DFT results

MnFe3Te4 (P-42m) was studied in SevenNet-0 (machine-learned potential), where its formation energy equals 0.12 eV/atom. Mg$_2$AgAlS$_4$ (Ama2) was studied in TPSS (remark: doubtful: it includes the strain energy of another functional's geometry), where its formation energy equals -1.10 eV/atom. SnSi9C2 (P3m1) was studied in DFT (LDA) (remark: doubtful: it includes the strain energy of another functional's geometry), where its formation energy equals 0.67 eV/atom. Within vdW-DF, TaAu2Pd (Pmmn) is found to have a formation energy of -0.11 eV/atom.